| formula | symmetry | method | result |
|---|---|---|---|
| SrMnSbF | P4/nmm, no. 129 | r2SCAN | stabilization energy of the most stable spin configuration found, collinear or not, relative to the trial's own configuration 0.0 meV per magnetic atom; stabilisation energy of non-collinear magnetic order at fixed crystal structure 0.0 meV per magnetic atom; energy gain of noncollinear order over the lowest collinear state 0.0 meV per magnetic atom; energy gain of noncoplanar order over the lowest coplanar or collinear state 0.0 meV per magnetic atom; stabilisation of the most favourable collinear or non-collinear magnetic structure with respect to FM 347 meV per magnetic atom; magnetisation with non-collinear order allowed 0.00 T |
| Mn<sub>3</sub>WO<sub>6</sub> (manganese tungsten oxide) | R3, no. 146 | r2SCAN+U | stabilization energy of the most stable spin configuration found, collinear or not, relative to the trial's own configuration 0.4 meV per magnetic atom; stabilisation energy of non-collinear magnetic order at fixed crystal structure 0.0 meV per magnetic atom; ∠(S<sub>i</sub>, S<sub>j</sub>) for the closest spins that are neither parallel nor antiparallel 84 degrees; energy gain of noncollinear order over the lowest collinear state 0.4 meV per magnetic atom; energy gain of noncoplanar order over the lowest coplanar or collinear state 0.0 meV per magnetic atom; stabilisation of the most favourable collinear or non-collinear magnetic structure with respect to FM 34 meV per magnetic atom |
| TlMnScSe3 | R3m | r2SCAN | stabilization energy of the most stable spin configuration found, collinear or not, relative to the trial's own configuration 14.2 meV per magnetic atom; stabilisation energy of non-collinear magnetic order at fixed crystal structure 12.8 meV per magnetic atom; ∠(S<sub>i</sub>, S<sub>j</sub>) for the closest spins that are neither parallel nor antiparallel 120 degrees; energy gain of noncollinear order over the lowest collinear state 11.5 meV per magnetic atom; energy gain of noncoplanar order over the lowest coplanar or collinear state 0.0 meV per magnetic atom; stabilisation of the most favourable collinear or non-collinear magnetic structure with respect to FM 115 meV per magnetic atom |
| Mn<sub>5</sub>O<sub>8</sub> (manganese oxide) | C2/m, no. 12 | r2SCAN+U | stabilization energy of the most stable spin configuration found, collinear or not, relative to the trial's own configuration 0.0 meV per magnetic atom; stabilisation energy of non-collinear magnetic order at fixed crystal structure 0.0 meV per magnetic atom; energy gain of noncollinear order over the lowest collinear state 0.0 meV per magnetic atom; energy gain of noncoplanar order over the lowest coplanar or collinear state 0.0 meV per magnetic atom; stabilisation of the most favourable collinear or non-collinear magnetic structure with respect to FM 1 meV per magnetic atom; magnetisation with non-collinear order allowed 0.00 T |
| rutile MnF<sub>2</sub> | P4<sub>2</sub>/mnm, no. 136 | r2SCAN+U | stabilization energy of the most stable spin configuration found, collinear or not, relative to the trial's own configuration 0.0 meV per magnetic atom; stabilisation energy of non-collinear magnetic order at fixed crystal structure 0.0 meV per magnetic atom; energy gain of noncollinear order over the lowest collinear state 0.0 meV per magnetic atom; energy gain of noncoplanar order over the lowest coplanar or collinear state 0.0 meV per magnetic atom; stabilisation of the most favourable collinear or non-collinear magnetic structure with respect to FM 18 meV per magnetic atom; magnetisation with non-collinear order allowed 0.00 T |
| Na<sub>3</sub>MnGaO<sub>3</sub>F<sub>2</sub> | P3m1, no. 156 | r2SCAN+U | stabilization energy of the most stable spin configuration found, collinear or not, relative to the trial's own configuration 20.6 meV per magnetic atom; stabilisation energy of non-collinear magnetic order at fixed crystal structure 28.7 meV per magnetic atom; ∠(S<sub>i</sub>, S<sub>j</sub>) for the closest spins that are neither parallel nor antiparallel 120 degrees; energy gain of noncollinear order over the lowest collinear state 20.6 meV per magnetic atom; energy gain of noncoplanar order over the lowest coplanar or collinear state 0.0 meV per magnetic atom; stabilisation of the most favourable collinear or non-collinear magnetic structure with respect to FM 232 meV per magnetic atom |
| MgCdFe<sub>2</sub>S<sub>5</sub> (magnesium cadmium iron sulfide) | P3m1, no. 156 | r2SCAN | stabilization energy of the most stable spin configuration found, collinear or not, relative to the trial's own configuration 39.8 meV per magnetic atom; stabilisation energy of non-collinear magnetic order at fixed crystal structure 39.0 meV per magnetic atom; ∠(S<sub>i</sub>, S<sub>j</sub>) for the closest spins that are neither parallel nor antiparallel 120 degrees; energy gain of noncollinear order over the lowest collinear state 29.4 meV per magnetic atom; energy gain of noncoplanar order over the lowest coplanar or collinear state 0.0 meV per magnetic atom; stabilisation of the most favourable collinear or non-collinear magnetic structure with respect to FM 380 meV per magnetic atom |
| TlFeSe2 | C2/m | r2SCAN | stabilization energy of the most stable spin configuration found, collinear or not, relative to the trial's own configuration 0.0 meV per magnetic atom; stabilisation energy of non-collinear magnetic order at fixed crystal structure 0.0 meV per magnetic atom; energy gain of noncollinear order over the lowest collinear state 0.0 meV per magnetic atom; energy gain of noncoplanar order over the lowest coplanar or collinear state 0.0 meV per magnetic atom; stabilisation of the most favourable collinear or non-collinear magnetic structure with respect to FM 515 meV per magnetic atom; magnetisation with non-collinear order allowed 0.00 T |